{"formula": "Li2ZrF6", "sg": "P-31m", "xc": "r²SCAN+rVV10", "magnetic moment per atom [μB/atom]": 0.00}